{"formula": "Cu2B2Se3S", "sg": "C2", "xc": "r2SCAN meta-GGA", "rms displacement at 298 K (Cu, a) [Å]": 0.104, "rms displacement at 298 K (Cu, b) [Å]": 0.097, "rms displacement at 298 K (Cu, c) [Å]": 0.103, "rms displacement at 298 K (B, a) [Å]": 0.079, "rms displacement at 298 K (B, b) [Å]": 0.081, "rms displacement at 298 K (B, c) [Å]": 0.080}
{"formula": "ScGeMoO₆", "sg": "P4₂nm, no. 102", "xc": "r2SCAN+U", "rms displacement at 298 K (O, c) [Å]": 0.065, "rms displacement at 298 K (O, perpendicular to c) [Å]": 0.073}
{"formula": "Ba₂LaWO₆", "sg": "C2/m, no. 12", "xc": "r2SCAN+U", "rms displacement at 298 K (Ba, a) [Å]": 0.111, "rms displacement at 298 K (Ba, b) [Å]": 0.107, "rms displacement at 298 K (Ba, c) [Å]": 0.099, "rms displacement at 298 K (La, a) [Å]": 0.090, "rms displacement at 298 K (La, b) [Å]": 0.076, "rms displacement at 298 K (La, c) [Å]": 0.078}
{"formula": "L10 MnGa", "sg": "P4/mmm", "xc": "r2SCAN meta-GGA", "rms displacement at 298 K (Mn, c) [Å]": 0.085, "rms displacement at 298 K (Mn, perpendicular to c) [Å]": 0.076, "rms displacement at 298 K (Ga, c) [Å]": 0.077, "rms displacement at 298 K (Ga, perpendicular to c) [Å]": 0.077}